Computed values

* amorphous HfO₂ surface with 6.7 OH groups per nm² after tetrakis(dimethylamido)molybdenum reacts with O-H* to form O-Mo(NMe2)3* and release dimethylamine, reaction Mo(NMe2)3* + H2 → MoH(NMe2)2* + HNMe2, 1.19 nm² supercell, gas pressure 10 Pa: transition-state theory on rev-vdW-DF2//r2SCAN+rVV10 (remark: not checked against measurements; one patch of a glass that a learned potential made; the precursor's own reaction is doubtful) log10(r_net / s⁻¹) per site at 150 °C, competing reactions neglected -5.6, log10(r_net / s⁻¹) per site at 250 °C, competing reactions neglected -4.0, log10(r_net / s⁻¹) per site at 350 °C, competing reactions neglected -2.9, log10(r_net / s⁻¹) per site at 450 °C, competing reactions neglected -2.2